DFT results

[SevenNet-l3i5 (machine-learned potential)] Hf4Pd5In (space group P4/mmm, No. 123): bulk modulus = 122 GPa